ωB97M-V//r²SCAN+rVV10 run on AlMe2(OiPr) adsorbed on bare wurtzite ZnO(10-10), coverage 0.75 per nm², intact (remark: not checked against measurements; counts from the monomer, though the vapour can be largely dimers) finished: E_slab+ads − E_slab − E_ads,free = -3.29 eV
PBEsol ΔSCF on r²SCAN+rVV10 geometries run on bare θ-TaN(0001), ending in Ta, Ru atom (bonded to 3 Ta of the surface) of reacted RuO4 (split into Ru (on Ta) and 4 × O (on Ta)), coverage 1.12 per nm² (remark: not checked against measurements; the surface is metastable, as it has a lower form; other products may be lower; less sure for a transition metal in a compound) finished: shift in Ru 3d5/2 core ionisation energy (binding energy plus adsorbate-free surface work function) relative to ruthenium attached to 4 O in RuO4 gas = -10.61 eV
PBEsol run on amorphous SiO2 surface with 4.1 OH groups per nm², band of the antisymmetric deformation of CH3 bonded to N (2 modes per cell) at the reacting site after the step O-H* + (O)2Hf(NEtMe)2* → (O)3Hf(NEtMe)* + HNEtMe (earlier: Hf(NEtMe)4 binds at O-H and loses NEtMe as HNEtMe, then the grafted group loses NEtMe as HNEtMe to another O-H), 1.5 nm² cell (remark: such values missed their lab check in r2SCAN+rVV10; one small patch, and a learned potential made the glass; the product may have lower forms) finished: ω_harm (intensity-weighted mean) = 1423 cm-1
rev-vdW-DF2 run on CH3NC(CH3)NCH2 on O/Ru(10-15) at an O precoverage of 3.0 atoms/nm², 1.35 nm² cell (remark: this method missed its lab check on clean surfaces) finished: chemisorption or physisorption energy (negative if bound) = -3.39 eV, weakening of adsorption relative to the clean surface (positive if weaker) = 0.35 eV